First-principles data

formula	symmetry	system	functional	remark	result
BaMg2PtAu	I4mm	-	DFT (PBEsol)	without LO-TO splitting	highest optical phonon frequency at Γ 273 cm-1
Ag3Ga2Al6	R-3m	neutral N interstitial, 44-atom cell, from the pure elements	r2SCAN meta-GGA	-	formation enthalpy -1.45 eV
C<sub>2</sub>Cr<sub>4</sub>LaLu<sub>3</sub>Si<sub>4</sub>	Amm2, no. 38	-	HSE06 hybrid DFT	-	N(E) within ~0.4 eV of E<sub>F</sub> 0.371 states/eV per atom; enthalpy of mixing ΔH<sub>mix</sub> from the I4/mmm end members La<sub>2</sub>Cr<sub>2</sub>CSi<sub>2</sub> and Lu<sub>2</sub>Cr<sub>2</sub>CSi<sub>2</sub> 28.60 meV/atom
AgAl<sub>4</sub>Cu	P3m1, no. 156	(11-20) surface plane, 5.7 Å film	r²SCAN+rVV10	doubtful: the cells may differ in a second way, such as a distortion that only some of them made, so their differences needn't come from the stated change	WF 4.36 eV
K4Ta3NbO12	Im-3m	W substituting for Ta, 1 in 6	r2SCAN meta-GGA	doubtful	cell spin magnetic moment 0.333 Bohr magnetons; largest atomic spin magnetic moment 0.057 Bohr magnetons
Ag<sub>2</sub>C<sub>2</sub>N<sub>2</sub>OS	Pm, no. 6	-	DFT-LDA	-	conduction-band effective mass 0.70 mₑ
HfMoN<sub>2</sub>	Pnma, no. 62	-	optPBE-vdW	-	N(E) within ~0.4 eV of E<sub>F</sub> 0.276 states/eV per atom
Ga<sub>2</sub>NTi<sub>3</sub>	P4<sub>1</sub>32, no. 213	-	PET-MAD-S 1.6 (machine-learned potential)	without LO-TO splitting	highest optical phonon frequency at Γ 531 cm-1
ordered ZnS<sub>0.75</sub>Te<sub>0.25</sub>	P-4m2, no. 115	Te<sub>S</sub><sup>0</sup> (site 2 of 2), 32-atom cell, from the pure elements	SevenNet-0 (machine-learned potential)	-	formation enthalpy 1.08 eV
InPt<sub>8</sub>	I4/mmm, no. 139	(100) surface plane, 4.2 Å film	HSE06 hybrid DFT	doubtful: it includes the strain energy of another functional's geometry	surface energy 2.15 J m⁻²
SSe<sub>9</sub>Sn<sub>3</sub>Ta<sub>2</sub>	P1, no. 1	V<sub>Se</sub><sup>0</sup> (site 1 of 9), 30-atom cell, from the pure elements	rVV10	-	formation enthalpy 1.74 eV
Ta<sub>4</sub>V<sub>3</sub>	C2/m, no. 12	-	PET-OMat-S (machine-learned potential)	-	V/N 16.3 Å³/atom